Calculated properties

According to the relaxation of a second structure type (r2SCAN), rock-salt MgSe (Fm-3m) has a change in DFT band gap on going to the zinc-blende structure of 0.86 eV and a volume difference of the zinc-blende polymorph relative to the original structure of 28.3 %.
According to the relaxation of a second structure type (r2SCAN+rVV10), cubic lithium iodide has a change in DFT band gap on going to the zinc-blende structure of 0.00 eV and a volume difference of the zinc-blende polymorph relative to the original structure of 20.8 %.
At the the relaxation of a second structure type (r2SCAN+rVV10) level, NaCl-type silver iodide shows a change in DFT band gap on going to the zinc-blende structure of 0.67 eV and a volume difference of the zinc-blende polymorph relative to the original structure of 23.8 %.